Computed values

AlGa7As8 (No. 216), Ga-site Be, ordered alloy structure, 4a position with 4 bonds to As averaging 2.46 Å in the host, growth conditions minimizing the defect formation energy, μ − μ(element) = -0.1 eV for Be and -0.6 eV for Ga by r²SCAN with HSE06 band edges (remark: not checked against measurements) → formation energy E_f of the defect with charge -1 for a Fermi level at the top of the valence band 0.56 eV, ΔHf (EF = E_VBM + Eg/2) -0.19 eV
W (No. 223), substitutional Li dopant, energetically preferred site among the inequivalent ones by DFT (r2SCAN) (remark: not checked against measurements) → E_sol(Li) vs. bulk Li 2.10 eV
SiO2/4H-SiC(11-20) stack, O vacancy (charge 0; 2.2 Å into the amorphous SiO2 from the interface; nearest its centre are Si at 1.4 Å, Si at 1.5 Å and O at 2.3 Å) in a stack by PBEsol on HSE06 geometries (remark: atoms' shifts narrowly missed their lab check; one small model of the interface) → defect-induced initial-state Si 2p CLS of a single atom at 1.4 Å from the centre of the defect 0.10 eV, defect-induced initial-state Si 2p CLS of a single atom at 1.5 Å from the centre of the defect 0.07 eV, defect-induced initial-state O 1s CLS of a single atom at 2.3 Å from the centre of the defect 0.12 eV, defect-induced initial-state O 1s CLS of a single atom at 2.5 Å from the centre of the defect 0.10 eV, mean initial-state O 1s core-level shift (CLS) in binding energy due to the defect for 3 atoms at 2.6 Å from its centre 0.01 eV, defect-induced initial-state C 1s CLS of a single atom at 2.9 Å from the centre of the defect 0.11 eV
adsorbate-free GaN(10-10), ordered monolayer of the thiol C6H5F9S (R-SH → RS* + H*, R = 1H,1H,2H,2H-perfluorohexyl, H* on a surface anion), surface density 2.43 molecules per nm², 2 in each cell by optB88-vdW on rev-vdW-DF2 geometries (remark: not checked against measurements) → reaction energy per molecule relative to the uncoated surface and gas-phase molecules (negative = favorable) -3.42 eV
Nb substituting for one Ir atom 4.6 Å beneath the stepped Ir(211) surface by rev-vdW-DF2 (remark: this method missed its lab check on pure metals) → ΔE_sub (Nb from Nb(s), Ir to Ir(s)) -1.85 eV
solid BiGa(tBu)3(Et)3, molecular solid, P21/c, 4 f.u. per primitive cell by rev-vdW-DF2 → ρ_calc 1.636 g/cc, lattice repeat distance along the unique axis 9.649 Å
cleavage of the Al–O bond by HF in water for the AlCl2(H2O)-OAl(OH)2(H2O) cluster model of Al2O3, 3 additional explicit water molecules, 1 M etchant, pathway in which the metal first binds the incoming group by ωB97M-V/SMD//B3LYP-D4 (remark: this method missed its lab check; the change with temperature is unreliable; the metal has fewer neighbors than in many solids, so may react far more easily than its film; the metal may hold too few waters; ωB97M-V's barriers on metals are below measured ones; forms with a further bridge, which can be much lower, were left out) → ΔG‡(80 °C, largest rise from reactants or any earlier minimum) 39.4 kJ/mol, lg(k/s⁻¹) per bond from Eyring theory at 80 °C and c(etchant) = 1 mol/L 7.0
bimolecular gas-phase exchange GaHF2 + SiH4 → GaH2F + SiH3F by ωB97X-D3(BJ) → length of the first reactant's gallium–fluorine bond undergoing reaction 1.74 Å, Mayer's bond order for the reacting gallium-fluorine bond in the first-listed reactant 1.01, Hirshfeld charge of Ga in the first reactant 0.68 e, bond distance d(Si–H) (reactant 2, reacting bond) 1.48 Å, Mayer's bond order for the reacting silicon-hydrogen bond in the second-listed reactant 0.96, Hirshfeld charge at the Si center of the second reactant 0.29 e
a 4-atom Mg cluster on TiN(111), with a full layer of O in the places of the next N, lowest form found, unreacted with the surface by r²SCAN+rVV10 (remark: this method missed its lab check; an idealized termination) → average adatom–adatom binding energy per atom of the cluster, isolated-adatom reference (positive = attractive) -0.35 eV, energy cost of splitting off one atom as an isolated adatom -0.72 eV, formation energy per metal atom (reference: bulk metal) -0.60 eV, average energy per atom needed to remove all atoms of the cluster from the surface to vacuum as free atoms 2.42 eV, binding energy relative to separate adsorbed clusters of 2 and 2 atoms (positive if bound) -0.57 eV
Pd(111) slab, initially bare, with Cl surface coverage of 3.8 atoms per square nanometre, reaction 1/2 Cl2(g) → Cl(surface), in-plane supercell area: 0.79 nm2 by r²SCAN+rVV10 (remark: this method missed its lab check; its electronic state is in doubt; r2SCAN+rVV10's magnetism here may be an artefact) → avg. reaction energy, zero to current coverage -2.11 eV, coverage-averaged reaction energy, 1.3 nm⁻² → this coverage -2.11 eV
reaction Rh(C2H4)2(acac)* → Rh(C2H4)2* + acac* on Rh(211) precovered with 5.6 Al per nm², 1.78 nm² cell, acac: acetylacetonate by harmonic transition-state theory on r²SCAN+rVV10//rev-vdW-DF2 (remark: the same calculation in rev-vdW-DF2 missed its lab check on clean surfaces' barriers; it may split as it lands; the slab's lower magnetic state isn't used; may be too fast, as any rise to the separated fragments isn't counted) → log10(k1/s⁻¹), forward step, T = 200 °C 10.8, log10(k1/s⁻¹), forward step, T = 300 °C 11.0, log10(k1/s⁻¹), forward step, T = 400 °C 11.2
2H-WS2 (P63/mmc), Mo on W's site next to interstitial H, 2H polytype, at the measured lattice, charge 0, Cs symmetry, local vibrational mode: the 3rd highest of 4, a bend or wag of H across its bond to S by RPBE → harmonic frequency 545 cm⁻¹
a-GaZnO (Ga:Zn = 1:2), Zn atom (bonded to 4 O; 4.00 Å from the defect) at an O vacancy holding one H (charge -1; as H on metal; the missing O was bonded to 1 Ga and 2 Zn; nearest metals Zn at 1.4 Å, Ga at 1.6 Å, Zn at 2.3 Å, Zn at 3.2 Å and Zn at 3.3 Å) by HSE06 on r²SCAN geometries (remark: such values missed their lab check; a learned potential made the glass; metals trap two of the electrons, and in HSE06 such forms are almost never as stable as charge +1) → zinc-67 quadrupolar coupling C_Q 18.8 MHz
aqueous cleavage of the Si-O bond of Si-OH at a bridgehead of the cage Si(OSiH2O)3SiH (a cluster model of SiO2) by OH⁻, microsolvated by 3 extra waters, 1 mol/L etchant, associative route by B3LYP-D4/C-PCM (remark: this method missed its lab check) → Gibbs free energy at 25 °C of the upper point relative to the lower point (points taken from the ωB97M-V barrier) 76.1 kJ/mol
a-InZnO (In:Zn = 1:3), O vacancy holding one H (charge 0; with one electron trapped on metals) by LAK on r²SCAN geometries (remark: not checked against measurements; a learned potential made the glass; such forms are almost never the stable ones; most sites may ionize in a larger cell; some sites aren't minima in HSE06) → average overall EPR linewidth (standard deviation) from In, Ga and H hyperfine interactions for 4 sites 169.3 mT, minimum standard deviation of the full EPR spectrum due to In, Ga and H hyperfine coupling among 4 sites 12.5 mT, square root of the second central moment of the full In, Ga and H EPR hyperfine pattern, maximum over 4 sites 483.9 mT, 1σ variation in the total rms hyperfine broadening of the ESR spectrum by In, Ga and H nuclei over 4 sites 213.2 mT
h-BN (No. 194), B-Be pair (B_N–Be_B), at the measured lattice, charge +3, atom: N with 4 B at 1.54 to 1.58 Å, 1.5 Å from the defect by HSE06 ΔSCF on r²SCAN geometries (remark: such values missed their lab check) → N 1s XPS chemical shift relative to the defect-free host 4.56 eV